AlIr2TiY [I-4m2]; HSEsol; atomic volume: 18 Å^3/atom
Al2CuAgO4 [P-6m2], ε_biax = +0.5% in the (0001) plane; r2SCAN; ε⊥ (normal to the (0001) plane): -0.143 %
ordered CaGa0.5Al0.5 [Cmcm]; PBEsol; formation energy from the elements: -0.4 eV per atom
SnZrO4 [Cmmm]; optB88-vdW (remark: without LO-TO splitting); highest phonon wavenumber at q = 0 (without LO–TO splitting): 741 cm^-1